Computed values

| Crystal | System | Method | Remark | Average two-dimensional elastic modulus E_2D [N/m] |
|---|---|---|---|---|
| InB3N2P2 | sheet | DFT (PBEsol) | - | 122.0 |
| PbFCl | isolated sheet | PET-OMAD-S (machine-learned potential) | - | 48.54 |
| thallium(I) fluoride | isolated sheet | MACE-MPA-0 (machine-learned potential) | doubtful: it relaxed to a cell whose proportions differ from the given one's by over 8% | 15.13 |
| zirconium dioxide | isolated sheet | r2SCAN meta-GGA | - | 159.6 |
| ZrSe2 | sheet | r2SCAN meta-GGA | - | 68.07 |
| ZnBr2 | sheet | vdW-DF-C09 | - | 41.41 |
| ScSbSeTe2 | isolated sheet | r2SCAN meta-GGA | - | 68.19 |
| In2TeSe | sheet | vdW-DF-cx | - | 45.78 |
| GaB3N2P2 | isolated sheet | r2SCAN meta-GGA | - | 192.9 |
| indium monosulfide | isolated sheet | r2SCAN meta-GGA | - | 60.04 |
| tin(IV) sulfide | isolated sheet | DFT (PBEsol) | - | 70.77 |
| InTe | sheet | DFT (PBEsol) | - | 43.49 |
| zirconium(IV) sulfide | isolated sheet | DFT (PBEsol) | - | 75.77 |
| zinc dichloride | isolated sheet | r2SCAN meta-GGA | - | 35.85 |
| TiS2 | sheet | MACE-MPA-0 (machine-learned potential) | - | 85.04 |
| HgSnSe2 | isolated sheet | PBEsol+D3(BJ) | - | 24.59 |
| MoSeTe | isolated sheet | Stillinger-Weber (force field) | - | 88.76 |
| WSSe | isolated sheet | Stillinger-Weber (force field) | - | 122.0 |
| ScTeCl | isolated sheet | r2SCAN meta-GGA | - | 41.84 |
| SnZrTeS3 | isolated sheet | DFT (PBEsol) | doubtful: differences from other cells or methods may come from unequal k-meshes, smearings or other settings | 53.38 |